Computed values

compound  space group  functional  result
CuPt-ordered GaAs0.5P0.5  R3m  LDA  atomic volume 20.9 Å^3/atom
tetragonal Cl4Cu2Zn  P-42m  r2SCAN+SOC  E_form -0.91 eV atom⁻¹